DFT results

| Crystal | Space group | Method | B0 [GPa] |
|---|---|---|---|
| ScZrRuGa | P4mm | PET-OMAD-S (machine-learned potential) | 120 |